Simulation summary

Task: estimate the GGA-PBEsol result for zinc- and silicon-codoped wurtzite AlN, with 8.33% and 8.33% of cation sites occupied, respectively ((0001) film at 0% biaxial strain, one quasi-random Al40Zn4Si4N48 cell, lowest unconstrained path found for polarization reversal in 48 formula units) (remark: not checked against measurements).
Answer: switching barrier 87.4 meV per formula unit

Q: What does ωB97M-V//ωB97X-D3(BJ) give for the reactant complex (RC) of the oxidative addition Ni(CO)3(g) + H2O(g) → NiH(OH)(CO)3(g) (singlet) (remark: not checked against measurements)?
A: The enthalpy at 298 K relative to the separated reactants is -16.7 kJ/mol.

Q: What does r²SCAN on HSE06 geometries give for a Si vacancy complexed with a N vacancy in β-Si3N4 (charge +1, spin 1, on the N site with 3 Si at a mean 1.73 Å, about C1 symmetry, nucleus: N with 3 Si at 1.70 to 1.74 Å, 4.83 Å from the atom with the most spin, mean of 2 alike) (remark: in a test radical the isotropic part was over 25% off the all-electron value)?
A: The isotropic ¹⁴N hyperfine coupling a is 3.46 MHz and the axial ¹⁴N hyperfine coupling b (A∥ = a + 2b) is 1.45 MHz.

Task: estimate the LC-ωPBE-D3(BJ)/SMD//B3LYP-D4 result for the reaction in water of the OH⁻ anion with the silicon nitride model compound Si(NH2)(OH)2-NH2 to break the Si–N bond (3 further explicit waters, etchant at 1 mol/L, associative path) (remark: this method missed its lab check; ωB97M-V's Si-N barriers are far below those from measured etch rates).
Answer: Gibbs energy barrier at 25 °C (largest rise from the reactants or any minimum reached first) 54.3 kJ/mol and log10 of the Eyring rate per bond in s⁻¹ (25 °C, 1 mol/L of etchant) 3.3

Q: What does r²SCAN give for a free-standing 3.91 nm thick (111) film of Al (Fm-3m) (17 atomic layers, 300 K, current along [10-1]) (remark: not checked against measurements)?
A: The ballistic conductance per width is 57.5 G₀/nm, the ballistic conductance per cross-sectional area is 1.14 ×10¹⁵ S/m², the ratio to the bulk's ballistic conductance per area is 0.829 and the ratio to the bulk's conductivity (at the same constant relaxation time) is 0.691.

Q: What does ωB97M-V/SMD//B3LYP-D4 give for the solution-phase reaction HCl + SiF2(OSiH3)2 → SiF2Cl(OSiH3) + SiH3(OH) (solvent: water) (undissociated molecules at 1 mol/L in pure water, no explicit solvent) (remark: checked against only a few measurements)?
A: The Gibbs energy of reaction at 25 °C is 29.8 kJ/mol and the electronic energy of reaction is 27.8 kJ/mol.

Task: estimate the rev-vdW-DF2//r²SCAN+rVV10 result for the reaction BuSH → SH* + C4H9* (BuSH = butanethiol) on bare TiN(100) (1.16 nm² cell) (remark: r2SCAN+rVV10 missed its lab check on barriers).
Answer: activation barrier (from the adsorbed state) 1.05 eV and transition-state energy (relative to the separated reactants) 0.12 eV

Q: What does r²SCAN-D4//ωB97X-D3(BJ) give for the gas-phase dissociative electron attachment e⁻ + InMe(OAc) → InMe + OAc⁻ (remark: not checked against measurements)?
A: The thermochemical threshold energy at 0 K is -0.06 eV.

Q: What does r²SCAN+rVV10 give for the reaction Zr-O + NH3 → Zr-NH2 + H-O of one molecule with one Zr-O bond in non-crystalline ZrO2 (at one 2.02 Å bond picked for a low transition state, with the attacked Zr bonded to 6 O, and the leaving O to 3 Zr at angles of 130° and 132° to the bond) (remark: a learned potential made the glass; other bonds change too; the attacked bond doesn't fully break)?
A: The zero-point correction to the transition-state energy (relative to the free gas and the empty glass) is 0.00 eV and the zero-point correction to the reaction energy (from the free gas and the empty glass) is 0.11 eV.

Task: estimate the r²SCAN molecular dynamics result for one impact of a neutral 4 eV Xe atom on bare (111) face of Pt (incident at 45° from the normal, on a line that passes 0.88 Å from Pt at the top and 1.29 Å from Pt at the top, slab at 0 K, depths below the host's highest atom, negative above it) (remark: one trajectory, not a mean).
Answer: kinetic energy of the slab (at 1.3 fs) 0.00 eV, kinetic energy of the slab (at 27.2 fs) 0.00 eV, kinetic energy of the slab (at 53.6 fs) 0.00 eV, kinetic energy of the slab (at 80.2 fs) 0.00 eV, kinetic energy of the slab (at 107.6 fs) 0.02 eV and kinetic energy of the slab (at 137.2 fs) 0.20 eV

Q: What does optB88-vdW//r²SCAN+rVV10 give for MoOCl4 adsorbed on amorphous Si2N2O functionalized with NH2 at 1.7/nm², OH at 3.4/nm² and NH at 3.4/nm² (1.18 nm² cell) (remark: not checked against measurements; one patch of a glass that a learned potential made; the slab has a lower form)?
A: The molecular adsorption energy (negative if bound) is -1.21 eV.

Task: estimate the ωB97M-V//ωB97X-D3(BJ) result for the gas-phase reaction RhOBr⁻ → RhO⁻ + Br (remark: not checked against measurements).
Answer: dissociation energy at 0 K 4.51 eV